Al on the Si site at the (112)[1-10] symmetric tilt grain boundary in C11b WSi2, one impurity atom per 0.82 nm² by RPBE (remark: not checked against measurements) → lowest segregation energy, referenced to a substitutional site in bulk WSi2 (negative values favour segregation) -0.07 eV
W substituting for Si at the coincidence interface of tetragonal WSi2(110) with Si-terminated 3C-SiC(111), one antisite atom per 0.71 nm², 4:9 coincidence of surface cells, 0.2° rotation, SiC strained by -1.7% and -2.5% by r²SCAN (remark: not checked against measurements; an idealized interface, with no sites tried inside the SiC) → lowest segregation energy, referenced to a substitutional site in bulk WSi2 (negative values favour segregation) -3.51 eV
Si-for-W substitution at the CSL interface of tetragonal WSi2(110) and TiN(111) (Ti-terminated), one antisite atom per 0.71 nm², 4:9 coincidence of surface cells, 0.2° rotation, TiN strained by 1.2% and 0.4% by r²SCAN (remark: not checked against measurements; an idealized interface, with no sites tried inside the TiN) → lowest segregation energy, referenced to a substitutional site in bulk WSi2 (negative values favour segregation) -4.19 eV